Within DD-r2SCAN, the Mg-W pair (Mg(Hf)–W(Hf)) in ordered Hf0.5Zr0.5O2 [Pc] (ordered alloy, lowest-energy configuration for each charge state) (remark: not checked against measurements) is found to have an E(−1/−2) - E_VBM of 4.15 eV, a linear pressure coefficient of ε(-1/-2) − E_VBM of 17 meV/GPa and a ∂(E_CBM − ε(-1/-2))/∂P of -3 meV/GPa.